Computed values

DFT (r2SCAN) predicts that brownmillerite In2Ba2O5 (+2% isotropic strain within the (001) plane) (remark: without LO-TO splitting) has an ω_max(Γ) of 627 cm-1. hybrid DFT (HSE06) gives AlTlZnSe2STe [P1] a mean atomic volume of 27 Å^3/atom. DFT-PBEsol gives NiCaGeSi2 [I4mm] a ρ(300 K) of 21 μΩ-cm. DFT-PBEsol predicts that GaHgS2 [I4/mcm] (at the lattice parameters of InGaS2) has a computed bandgap of 0.0 eV. hybrid DFT (HSE06) gives LuAsO4 [I41/amd] (at 6 GPa) a computed lowest direct band-gap energy E_dir of 6.218 eV. EV93 gives AsSeCl [P3m1] a computed bandgap of 1.4 eV. Stillinger-Weber (force field) gives ordered HgS0.25Se0.5Te0.25 [R3m] an elastic stiffness c44 of 16.49 GPa, a Poisson's ratio (Voigt–Reuss–Hill average) of 0.348, a polycrystalline P-wave velocity of 3.013 km/s, a S-wave velocity of the polycrystalline material of 1.454 km/s and an elastic Debye temperature θ_D of 159.2 K. hybrid DFT (HSE06) predicts that VMoB4 [Immm] has a computed bandgap of 0.0 eV. In the lab, SiO2 (P41212) shows a = 4.972, c = 6.922 Å (α-cristobalite) and a density of 2.26 g/cm³ (cristobalite, X-ray density, phase in fly ash sintered at 1200 C, X-ray diffraction). DFT (r2SCAN) gives α-cristobalite SiO2 [P41212] a lattice parameter along the a axis of 4.984 Å, a unit-cell edge length c of 6.926 Å, a crystal density of 2.319 g cm⁻³ and a mean nearest-neighbour (NN) spacing of 1.612 Å. hybrid DFT (HSE06) predicts that Al4Zn3La2In [P-4m2] has a B_0 of 72 GPa. PET-OMat-S (machine-learned potential) predicts that InBSb2 [P-4m2] (-2% uniaxial strain along [100]) has a lowest ω_opt(Γ) (< 0 if imaginary) of 28.57 cm-1. DFT (r2SCAN) predicts that CoIr2Ru2 [Immm] has a N(E) within ~0.2 eV of E_F of 0.989 states/eV per atom, an electron spin polarization in an energy window around E_F of -12.04 % and a maximum atom-resolved spin moment of 1.736 μ_B. HISS predicts that ScHfB4 [P6/mmm] (1/1 SL) has a computed bandgap of 0.0 eV. DFT (r2SCAN) predicts that Nb6C2ON3 [Cm] (+2.4% biaxial strain parallel to (001), zero out-of-plane strain) has a mean nearest-neighbour (NN) spacing of 2.109 Å, a shortest center-to-vertex distance in the C coordination polyhedron of 2.089 Å and a distance from C to its farthest first-shell neighbor of 2.246 Å. DFT-PBEsol gives SnInZn2Ba [I-4m2] (at the lattice parameters of BaAu2InSn) a N(E) within ~0.2 eV of E_F of 0.388 states/eV per atom, an isotropically averaged Drude plasma energy of 4.952 eV, a Drude plasma frequency for light polarized in the basal plane of 5.558 eV, a c-axis Drude plasma frequency of 3.432 eV, a ρ_0λ averaged over transport directions of 16.54 10⁻¹⁶ Ω m² and a ρ_0λ within the basal plane of 13.71 10⁻¹⁶ Ω m². PBEsol+DMFT predicts that AlMnO3 [R-3] (remark: not the ground state) has a largest screened d-shell local moment in the paramagnetic phase of 3.892 μ_B and a largest unscreened (instantaneous) d-shell local moment of 3.966 μ_B.